First-principles data

formula	space group	case	functional	remark	result	observed
Sc6Sb2As3Te	C2/m	neutral Sc vacancy (next to 3 As and 3 Sb), 36-atom supercell, referenced to the pure elements	MACE-MPA-0 (machine-learned potential)	-	defect formation energy 3.25 eV	-
ZrMnPt2	I-4m2	-	DFT-HSE06	-	computed electronic band gap 0.00 eV	-
ZrCoNiZn	F-43m	neutral Zr vacancy, supercell of 32 atoms	DFT-HSE06	-	D(E) averaged from about 0.4 eV below to about 0.4 eV above EF 0.511 states/eV per atom	-
Mg2Cd3Se2Te3(100) surface	Imm2	8.9 Å thick	DFT-HSE06	-	⟨dNN⟩ 2.666 Å; distance between the top and bottom atomic planes of the slab 7.748 Å; minimum distance between any two atoms 2.545 Å	-
AuNiSb(110) surface	F-43m	4.2 Å thick	MS-B86bl	-	D(E) averaged from about 0.2 eV below to about 0.2 eV above EF 0.854 states/eV per atom	-
PtPd3Cu3	R-3	neutral Pd vacancy, supercell of 28 atoms	DFT-r2SCAN	-	average outward displacement of the defect's nearest neighbors -0.042 Å; largest host-atom relaxation distance 0.119 Å	-
KAg2AlF6	R-3	Ca dopant on a K site, 1 of 4 replaced	BEEF-vdW	doubtful: it includes the strain energy of another functional's geometry	ΔE_sub -1.53 eV	-
rock-salt NaCl	Fm-3m	(001) surface, 8.4 Å film	DFT-r2SCAN	-	ionisation energy 7.06 eV	NaCl (Fm-3m): ionisation energy 9 eV
Sc2Mn2Ga2C(010) surface	C2/m	6.6 Å thick	DFT-HSE06	doubtful: it includes the strain energy of another functional's geometry	surface energy 0.37 J m⁻²	-
Cs4RbCuSb2	R-3m	(11-20) surface, 12.7 Å film	DFT-HSE06	-	ionisation energy 2.23 eV	-
Mg2Pb3S3Se2(11-20) surface	R-3m	6.0 Å thick	DFT-r2SCAN	-	surface energy 0.58 J m⁻²	-
WPt3Cu2(101) surface	P4/mmm	5.4 Å thick	DFT-PBEsol	-	surface energy 2.21 J m⁻²	-
InGa2BAs4(11-20) surface	R3m	5.9 Å thick	HSE03	doubtful: it includes the strain energy of another functional's geometry	surface energy 0.41 J m⁻²	-
Cd6ZnS2Se5	R3m	-	r²SCAN+D4	-	computed largest eigenvalue gap in the neighborhood of the Fermi level 1.111 eV; computed energy of the lowest unoccupied state relative to the highest occupied state 1.111 eV	-
TlHSnF6	P1	Sb dopant on a Sn site, 1 of 4 replaced	HSEsol	-	computed largest eigenvalue gap in the neighborhood of the Fermi level 2.178 eV; computed energy of the lowest unoccupied state relative to the highest occupied state 1.888 eV; net spin magnetisation per cell 1 μB; largest local spin magnetic moment μ_spin 0.179 μB	-
NbWMo2	P4/mmm	neutral Mo antisite on the Nb site, supercell of 32 atoms	DFT-r2SCAN	-	average outward displacement of the defect's nearest neighbors -0.019 Å; largest host-atom relaxation distance 0.019 Å	-
ScTi5Co6(001) surface	Immm	12.6 Å thick	DFT-PBEsol	-	D(E) averaged from about 0.2 eV below to about 0.2 eV above EF 0.901 states/eV per atom; largest local spin magnetic moment μ_spin 0.000 μB	-
SnSi5C2Ge4	P1	neutral Si vacancy (site 4 of 5), supercell of 24 atoms	HISS	-	D(E) averaged from about 0.4 eV below to about 0.4 eV above EF 0.076 states/eV per atom	-
TiCoGeSi	Pmn21	-	DFT-r2SCAN	-	D(E) averaged from about 0.2 eV below to about 0.2 eV above EF 0.513 states/eV per atom	-
BaCuCrTe3(010) surface	P21/m	6.3 Å thick	DFT-r2SCAN	-	surface energy 0.52 J m⁻²	-
indium disilicate (In2Si2O7)	C2/m	Cu dopant on a Si site, 1 of 6 replaced	DFT-PBEsol	-	computed largest eigenvalue gap in the neighborhood of the Fermi level 1.507 eV; computed energy of the lowest unoccupied state relative to the highest occupied state 0.324 eV	-
InAlAsSb(11-20) surface	R3m	10.8 Å thick	HISS	-	computed minimum direct energy gap 1.683 eV	-
Y3NiZn2Al3(10-10) surface	P-62m	6.0 Å thick	DFT-r2SCAN	-	D(E) averaged from about 0.2 eV below to about 0.2 eV above EF 0.859 states/eV per atom	-
molybdenum mononitride (MoN)	P31c	Zn dopant on a Mo site (site 1 of 2), 1 of 24 replaced	DFT-r2SCAN	-	ΔE_sub 1.54 eV	-
Dy2IrRu3Si4	C222	-	DFT-PBEsol	-	computed electronic band gap 0.00 eV	-
Mg2Cu(010) surface	Fddd	4.5 Å thick	DFT-PBEsol	-	D(E) averaged from about 0.2 eV below to about 0.2 eV above EF 0.496 states/eV per atom	-
NaVF4(001) surface	P21/c	3.7 Å thick	DFT-HSE06	-	net magnetic moment μ 0.33 μB per atom	-
Ba3Ag2Sn2	-	slab model of the (001) surface, around 8 Å in thickness, indices relative to the ordered structure's axes, outermost Sn exchanged for Si	HSEsol	-	D(E) averaged from about 0.2 eV below to about 0.2 eV above EF 0.478 states/eV per atom	-
molybdenum ditelluride (MoTe2)	-	ultrathin sheet	DFT-r2SCAN	-	cell parameter a 3.561 Å; distance between the outermost atomic planes 3.578 Å	-
Mg4ZnIn5	P4/mmm	(110) surface, 4.5 Å film	BEEF-vdW	-	workfunction 4.09 eV	-
Sc4FeCo3(100) surface	I4/mmm	10.8 Å thick	r²SCAN+rVV10	-	D(E) averaged from about 0.2 eV below to about 0.2 eV above EF 0.636 states/eV per atom; near-EF spin polarization -29.12 %; largest local spin magnetic moment μ_spin 2.647 μB	-
Nb2AlW12	I4/m	-	SevenNet-l3i5 (machine-learned potential)	-	ΘD (elastic) 286.1 K	-